Computed values

Formula & System & Method & Remark & Hirshfeld spin population on the formato ligand \\
\hline
gaseous Zr(NMe2)3(O2CH)⁻ & doublet, anion of: tris(dimethylamido)(formato)zirconium & ωB97X-D3(BJ) & the ion is at best metastable & 0.08 \\